Calculated properties

LDA gives CS<sub>2</sub> in Cmce (external pressure of 0.5 GPa) (remark: doubtful: it relaxed to a cell whose proportions differ from the given one's by over 8%) an electron effective mass of 0.55 m_e.